Within HSE, F6PbRe (R-3) is found to have a magnetic moment of 0.38 μ_B/atom.

Within rVV10, S4VW (Amm2) (at the lattice parameters of NbWS4) is found to have a magnetic moment of 0.14 μ_B/atom.